Calculated properties

Task: estimate the DD-PBE0 on HSE06 geometries result for Zn on Si's site in zinc-blende SiGe (space group F-43m) (an ordered alloy, charge 0, spin 1, about C3v symmetry, nucleus: Si with 4 Ge at 2.37 to 2.41 Å, 2.37 Å from the atom with the most spin, mean of 3 alike) (remark: probably depends on the cell's size).
Answer: spin-up minus spin-down electron count in the atom's Voronoi cell 0.013 electrons

Task: estimate the r2SCAN on HSE06 geometries result for Pt on Si's site next to interstitial Li in diamond cubic Si (space group Fd-3m) (charge -1, spin 1, about Cs symmetry, nucleus: Si with 1 Pt at 2.33 Å, 3 Si at 2.34 to 2.35 Å and 1 Li at 2.63 Å, 2.33 Å from the atom with the most spin) (remark: the ground state is unsure; sensitive to the k-mesh).
Answer: spin-up minus spin-down electron count in the atom's Voronoi cell 0.119 electrons

Task: estimate the PBEsol on HSE06 geometries result for a Hf-for-Si substitution neighboring O in an interstitial position in beta-Si₃N₄ (charge -1, spin 1/2, about C1 symmetry, nucleus: Si with 4 N at 1.70 to 1.74 Å, 2.98 Å from the atom with the most spin) (remark: this charge is never the stable one).
Answer: spin-up minus spin-down electron count in the atom's Voronoi cell 0.011 electrons

Q: What does DD-PBE0 on HSE06 geometries give for a Nb-for-Hf substitution neighboring a Si-for-Hf substitution in baddeleyite-type HfO₂ (charge -2, spin 1/2, about C1 symmetry, nucleus: Si with 3 O at 1.65 to 1.70 Å, part of the defect, 3.71 Å from the atom with the most spin) (remark: may be spin-contaminated)?
A: The spin-up minus spin-down electron count in the atom's Voronoi cell is -0.597 electrons.

Task: estimate the DD-PBE0 on HSE06 geometries result for a Ta-for-Hf substitution neighboring a vacant O site in ZrHfO₄ (space group Pc) (polar orthorhombic phase, Hf and Zr in alternate (001) planes, charge -2, spin 1/2, on the O site with 1 Hf and 2 Zr at a mean 2.11 Å, about C1 symmetry, nucleus: Hf with 7 O at 2.05 to 2.27 Å, 3.45 Å from the atom with the most spin).
Answer: spin-up minus spin-down electron count in the atom's Voronoi cell 0.001 electrons

Q: What does r2SCAN on HSE06 geometries give for a C-on-Si antisite neighboring a S-for-C substitution in 4H-SiC (space group P6₃mc) (4H polytype, charge +1, spin 1/2, on the hexagonal site of C and the quasi-cubic site of Si, about Cs symmetry, nucleus: Si with 4 C at 1.87 to 1.90 Å, 2.63 Å from the atom with the most spin)?
A: The spin-up minus spin-down electron count in the atom's Voronoi cell is 0.027 electrons.

Task: estimate the DD-PBE0 on HSE06 geometries result for a Sc-for-Si substitution in Si₂N₂O (space group Cmc2₁) (charge 0, spin 1/2, about C1 symmetry, nucleus: Sc with 1 O at 1.87 Å and 4 N at 1.98 to 2.86 Å, part of the defect, 2.19 Å from the atom with the most spin).
Answer: spin-up minus spin-down electron count in the atom's Voronoi cell -0.007 electrons

Task: estimate the DD-PBE0 on HSE06 geometries result for a Ti-for-Ga substitution in zincblende GaP (space group F4̄3m) (charge 0, spin 1/2, about D2 symmetry, nucleus: P with 3 Ga at 2.35 to 2.37 Å and 1 Ti at 2.42 Å, 2.42 Å from the atom with the most spin, mean of 4 alike).
Answer: spin-up minus spin-down electron count in the atom's Voronoi cell 0.002 electrons

Q: What does DD-PBE0 on HSE06 geometries give for a Hf-for-Al substitution neighboring a Zr-for-Al substitution in w-AlN (charge 0, spin 1, about Cs symmetry, nucleus: Zr with 5 N at 2.09 to 2.79 Å, part of the defect and with the most spin) (remark: the ground state is unsure)?
A: The spin-up minus spin-down electron count in the atom's Voronoi cell is 0.756 electrons.

Task: estimate the r2SCAN on HSE06 geometries result for Bi on Ge's site next to P on Ge's site in diamond-cubic Ge (space group Fd-3m) (at the measured lattice, charge +1, spin 1/2, about Cs symmetry, nucleus: Ge with 3 Ge at 2.42 to 2.44 Å and 1 Bi at 2.70 Å, 4.52 Å from the atom with the most spin, mean of 2 alike) (remark: this charge is never the stable one).
Answer: spin-up minus spin-down electron count in the atom's Voronoi cell 0.094 electrons

Q: What does r2SCAN on HSE06 geometries give for a Si-for-La substitution neighboring an O self-interstitial in hexagonal La₂O₃ (space group P3̄m1) (charge 0, spin 1/2, about C1 symmetry, nucleus: Si with 4 O at 1.65 to 1.66 Å, part of the defect, 3.07 Å from the atom with the most spin) (remark: this charge is never the stable one)?
A: The spin-up minus spin-down electron count in the atom's Voronoi cell is -0.002 electrons.

Task: estimate the HSE06 result for Zr on Si's site next to interstitial Cu in α-quartz SiO2 (space group P3221) (charge 0, spin 1/2, about C1 symmetry, nucleus: Zr with 4 O at 1.93 to 2.00 Å and 1 Cu at 2.61 Å, part of the defect, 2.61 Å from the atom with the most spin) (remark: this charge is never the stable one).
Answer: spin-up minus spin-down electron count in the atom's Voronoi cell 0.227 electrons, net s-electron spin within the atom's projector augmented-wave sphere 0.033 electrons, p-orbital spin population in the atom's PAW sphere 0.005 electrons, d-orbital spin population in the atom's PAW sphere 0.127 electrons and atomic f spin population ρf (PAW sphere) 0.002 electrons

Task: estimate the PBEsol on HSE06 geometries result for a P-for-Si substitution neighboring a Ti-for-Hf substitution in HfSiO₄ (space group I4₁/amd) (charge -3, spin 1, about C1 symmetry, nucleus: Ti with 7 O at 2.10 to 2.44 Å, part of the defect and with the most spin).
Answer: spin-up minus spin-down electron count in the atom's Voronoi cell 1.581 electrons

Q: What does DD-PBE0 on HSE06 geometries give for a Ge-for-Zr substitution neighboring F in an interstitial position in monoclinic ZrO₂ (space group P2₁/c) (charge 0, spin 1/2, about C1 symmetry, nucleus: Zr with 7 O at 2.08 to 2.36 Å and 1 F at 2.15 Å, 2.21 Å from the atom with the most spin) (remark: a lower, rearranged state exists)?
A: The spin-up minus spin-down electron count in the atom's Voronoi cell is -0.014 electrons.

Task: estimate the r2SCAN on HSE06 geometries result for a Re-for-Ga substitution in α-GaN (charge +2, spin 1, about C3v symmetry, nucleus: N with 4 Ga at 1.93 to 1.96 Å, 3.77 Å from the atom with the most spin, mean of 6 alike).
Answer: spin-up minus spin-down electron count in the atom's Voronoi cell 0.005 electrons

Task: estimate the r2SCAN on HSE06 geometries result for Al at a substitutional site neighboring Mg at a substitutional site in cubic diamond (C) (charge 0, spin 1/2, about Cs symmetry, nucleus: C with 4 C at 1.53 to 1.55 Å, 2.43 Å from the atom with the most spin, mean of 4 alike).
Answer: spin-up minus spin-down electron count in the atom's Voronoi cell 0.021 electrons